compound & case & method & remark & NQCC C_Q for ¹⁷O [MHz] \\
\hline
a-InGaZnO$_{4}$ (cooling rate 3 K/ps) & O atom (bonded to 1 In and 3 Ga; 2.48 Å from the defect) at interstitial H (charge -1; as a hydroxyl; nearest metals Zn at 2.5 Å, Ga at 2.7 Å, Ga at 2.8 Å, Zn at 2.8 Å and In at 2.9 Å) & HSE06 on r²SCAN geometries & such values missed their lab check; a learned potential made the glass; metals trap two of the electrons, and in HSE06 such forms are almost never as stable as charge +1 & -3.14 \\